First-principles data

| Compound | Space group | System | Theory | Remark | Mean electron effective mass [m_e] | experimental value |
|---|---|---|---|---|---|---|
| K2Ti4O9 | C2/m | uniaxial [010] strain of +2.4%, laterally clamped | r²SCAN | doubtful | 2.85 | - |
| GeSSe | I212121 | - | GGA-PBEsol | - | 0.50 | - |
| C9H8BrNS | P-1 | external pressure of 0.5 GPa | TASK | doubtful: the cells may differ in a second way, such as a distortion that only some of them made, so their differences needn't come from the stated change | 2.29 | - |
| Si2HCl5 | P21/c | +2.4% uniaxial strain parallel to [001] | DFT-LDA | - | 2.34 | - |
| SbGa3Se4Te2 | Cm | - | r²SCAN | doubtful: the differences between the cells may be largely numerical noise or rounding | 0.57 | - |
| C5H5N3S | P-1 | - | r²SCAN+rVV10 | - | 2.46 | - |
| InGa4P2As3 | Imm2 | uniaxial [010] strain of -3%, laterally clamped | SG4 | - | 0.06 | - |
| CsMg4SbAs2 | P4/mmm | - | r²SCAN | doubtful | 0.24 | - |
| alpha-As2Te3 | - | +3% uniaxial strain parallel to [001] | r²SCAN+D3(BJ) | - | 0.12 | unstrained As2Te3 (C2/m): electron mass = 0.36 m_e (300 K) |
| C24H16F4I2N2 | P-1 | uniaxial [010] strain of +2.4%, laterally clamped | vdW-DF-cx | doubtful | 7.47 | - |
| LiICl2 | P63/mmc | at 1 GPa | GGA-PBEsol | - | 0.48 | - |
| RbLiH2Br2Cl2 | C2 | +1.2% uniaxial strain along [010] | GGA-PBEsol | - | 0.41 | - |
| ZrMoWO8 | Cm | - | GLLB-SC | - | 1.27 | - |
| Ba3PbS4 | P4/mmm | - | GGA-PBEsol | - | 0.24 | - |
| Be2SnGePAs3 | P1 | at 1 GPa | HSE | - | 0.32 | - |
| AuScO2 | R-3m | - | GGA-PBEsol | doubtful | 0.36 | - |
| C18H10S4 | P-1 | external pressure of 8 GPa | r²SCAN+D3(BJ) | - | 0.51 | - |
| BaGa2B2Se7 | R32 | - | GGA-PBEsol | - | 0.54 | - |
| MgSn2O3 | C2/m | - | HSE06+D3 | - | 0.63 | - |
| Zn2CrO4 | C2/c | - | GGA-PBEsol | doubtful | 1.30 | - |
| HgI | I4/mmm | external pressure of 2 GPa | HSE06+D3 | - | 0.18 | - |
| InAlTeSe2 | Cm | - | HSE06+D3(BJ) | - | 0.15 | - |
| La2YIn3S6 | C2/m | - | MVS | - | 0.90 | - |
| LiAgB2S4 | I-4 | - | HSE | - | 0.42 | - |